{"compound": "AlGaSe3", "space_group": "R3c, no. 161", "method": "DFT-LDA", "formation energy [eV per atom]": -0.62}
{"compound": "Hg3SSe2", "space_group": "P3m1", "method": "MACE-MPA-0 (machine-learned potential)", "formation energy [eV per atom]": -0.18}
{"compound": "KSScSe", "space_group": "P3m1, no. 156", "method": "hybrid DFT (HSE06)", "formation energy [eV per atom]": -1.78}
{"compound": "defect chalcopyrite ZnGa2Se4", "space_group": "I-4", "method": "DFT (PBEsol)", "formation energy [eV per atom]": -0.62}
{"compound": "Au3Cu3InPd3Sn2", "space_group": "P-1, no. 2", "method": "PET-MAD-S 1.6 (machine-learned potential)", "formation energy [eV per atom]": -0.20}
{"compound": "Be3SeTe4Zn2", "space_group": "R3m, no. 160", "method": "hybrid DFT (HSE06)", "formation energy [eV per atom]": -0.58}
{"compound": "CuP2Y", "space_group": "I-4m2, no. 119", "method": "hybrid DFT (HSE06)", "formation energy [eV per atom]": -0.90}
{"compound": "TaNb2RuN4", "space_group": "Pmm2", "method": "DFT (PBEsol)", "formation energy [eV per atom]": -0.87}
{"compound": "SrLiZn", "space_group": "P4/nmm", "method": "AM05", "formation energy [eV per atom]": -0.05}
{"compound": "Li2ZnSiS4", "space_group": "I-4", "method": "r²SCAN+D3(BJ)-ATM", "remark": "doubtful: it includes the strain energy of another functional's geometry", "formation energy [eV per atom]": -1.24}
{"compound": "CGaLaTi2", "space_group": "P4/mmm, no. 123", "method": "DFT (r2SCAN)", "formation energy [eV per atom]": -0.29}
{"compound": "BaCl3ISr", "space_group": "R3m, no. 160", "method": "DFT (PBEsol)", "formation energy [eV per atom]": -2.43}
{"compound": "FO3SSb", "space_group": "P21/m, no. 11", "method": "SevenNet-l3i5 (machine-learned potential)", "formation energy [eV per atom]": -1.44}
{"compound": "H6NaOsY", "space_group": "F-43m, no. 216", "method": "PET-MAD-S 1.6 (machine-learned potential)", "formation energy [eV per atom]": -0.56}
{"compound": "CdZn2Zr", "space_group": "P4/mmm, no. 123", "method": "r²SCAN+SOC", "formation energy [eV per atom]": -0.16}
{"compound": "S3SeSnTa", "space_group": "P3m1, no. 156", "method": "rev-vdW-DF2", "formation energy [eV per atom]": -0.72}
{"compound": "AgAs2Ba2Ni", "space_group": "P-6m2, no. 187", "method": "optB86b-vdW", "remark": "doubtful: it includes the strain energy of another functional's geometry", "formation energy [eV per atom]": -0.75}
{"compound": "AlAuS2", "space_group": "P2/c, no. 13", "method": "DFT (r2SCAN)", "formation energy [eV per atom]": -0.83}
{"compound": "MgO4Sc2", "space_group": "R3m, no. 160", "method": "r²SCAN-L", "formation energy [eV per atom]": -3.40}
{"compound": "Ca2AlVO6", "space_group": "Fm-3m", "method": "AM05", "formation energy [eV per atom]": -3.01}
{"compound": "Cd7S2Se2Te3", "space_group": "C2/m", "method": "hybrid DFT (HSE06)", "formation energy [eV per atom]": -0.50}
{"compound": "Y2AuO2", "space_group": "I4/mmm", "method": "DFT (PBEsol)", "formation energy [eV per atom]": -2.66}
{"compound": "AlCu4InSc6", "space_group": "I4/mmm, no. 139", "method": "DFT (PBEsol)", "formation energy [eV per atom]": -0.34}
{"compound": "Nb4Ru3Mo2", "space_group": "P-3m1", "method": "hybrid DFT (HSE06)", "remark": "doubtful: it includes the strain energy of another functional's geometry", "formation energy [eV per atom]": -0.21}
{"compound": "ReFePd", "space_group": "P3m1", "method": "DFT (PBEsol)", "remark": "not the ground state; doubtful", "formation energy [eV per atom]": 0.12}
{"compound": "Na2InYI6", "space_group": "R3", "method": "DFT (r2SCAN)", "formation energy [eV per atom]": -1.48}
{"compound": "CuIrMoW", "space_group": "Pmmm, no. 47", "method": "hybrid DFT (HSE06)", "formation energy [eV per atom]": 0.14}
{"compound": "As2B3InP2", "space_group": "P3m1, no. 156", "method": "DFT-LDA", "formation energy [eV per atom]": -0.12}
{"compound": "AsGa3In2P4", "space_group": "R3m, no. 160", "method": "DFT (PBEsol)", "formation energy [eV per atom]": -0.27}
{"compound": "CaMgSe2", "space_group": "R-3m, no. 166", "method": "DFT-LDA", "formation energy [eV per atom]": -1.68}
{"compound": "CrVCoSi", "space_group": "F-43m", "method": "DFT (PBEsol)", "formation energy [eV per atom]": -0.43}
{"compound": "Nb5W", "space_group": "Cmmm, no. 65", "method": "hybrid DFT (HSE06)", "formation energy [eV per atom]": -0.01}